DFT results

calcium lanthanum yttrium telluride (Ca<sub>3</sub>LaY<sub>2</sub>Te<sub>6</sub>) (C2/m)
functional: r2SCAN+rVV10
reflectance at 450 nm: 21 %
reflectance at 550 nm: 14 %
reflectance at 633 nm: 11 %
reflectance at 650 nm: 11 %

Zr4FePt (I422)
functional: DFT (r2SCAN)
Bader volume averaged over Zr sites: 18.6 Å3
Bader volume averaged over Fe sites: 18.8 Å3
Bader volume averaged over Pt sites: 25.9 Å3

RbLi2Sb (Pmmn)
functional: r2SCAN + spin-orbit coupling
valence-band spin splitting: 0.00 meV
linear-in-k valence-band spin-splitting parameter: 0.00 eV Å
spin splitting of the conduction band: 0.00 meV
spin-splitting coefficient α for conduction electrons: 0.00 eV Å

C12H8N4O (Fdd2)
functional: r2SCAN+rVV10
C–H nearest-neighbor distance: 1.08 Å
C–N nearest-neighbor distance: 1.31 Å
O–N nearest-neighbor distance: 1.37 Å

CsRb2Te2 (Cmcm)
functional: r2SCAN+rVV10
cesium 5p occupation number per atom: 6.0
occupied Cs 5p band center relative to the Fermi level: -10.28 eV
rubidium 4p occupation number per atom: 6.0
occupied Rb 4p band center relative to the Fermi level: -12.65 eV
tellurium 5s occupation number per atom: 1.9
occupied Te 5s band center relative to the Fermi level: -10.69 eV

niobium vanadium carbide (NbV<sub>2</sub>C) (Cmcm)
functional: DFT (r2SCAN)
partial DOS of Nb 4d states at E<sub>F</sub> per eV and Nb atom: 0.34
partial DOS of V 3d states at E<sub>F</sub> per eV and V atom: 0.61
partial DOS of C 2p states at E<sub>F</sub> per eV and C atom: 0.043

silver copper palladium oxide (Ag<sub>3</sub>CuPd<sub>3</sub>O<sub>8</sub>) (C2/m)
functional: r2SCAN+U
density of states at the Fermi energy: 0.21 per eV per atom

Y-Ir-Pd compound Y<sub>6</sub>Ir<sub>5</sub>Pd (Immm)
functional: DFT (r2SCAN)
Y–Ir nearest-neighbor distance: 2.95 Å
Y–Pd nearest-neighbor distance: 2.98 Å

In-Sn compound InSn<sub>3</sub> (P2<sub>1</sub>/m)
functional: DFT (r2SCAN)
ε<sub>1</sub> at 633 nm: -34
imaginary part of the relative permittivity at 633 nm: 28

La-Ga-Al compound La<sub>6</sub>GaAl (I4/mmm)
functional: DFT (r2SCAN)
enthalpy of formation: -0.26 eV/atom

Ba2SnRuO6 (Fm-3m)
functional: hybrid DFT (HSE06)
calculated band gap E<sub>g</sub>: 1.09 eV

Rh-Au-Zn compound Rh<sub>5</sub>AuZn<sub>6</sub> (Immm)
functional: DFT (r2SCAN)
plasma energy: 5.22 eV
root-mean-square Fermi velocity: 6.06 ×10⁵ m/s
product of electrical resistivity ρ and carrier mean free path λ: 12.2 ×10⁻¹⁶ Ω m²
smallest principal plasma frequency: 4.80 eV
largest principal plasma frequency: 5.67 eV
ρ<sub>0λ</sub> along the best axis: 10.8 ×10⁻¹⁶ Ω m²